DFT results

compound	system	functional	remark	E(solute at its most stable site on either fracture surface) − E(solute on a substitutional site in bulk Rh) [eV]
Ru solute atom at the [001] symmetric tilt Σ5 (210) grain boundary in face-centred cubic Rh	Γ = 1/0.81 atoms/nm²	DFT (r2SCAN)	not checked against measurements; the host has moments that may be an artifact	-0.04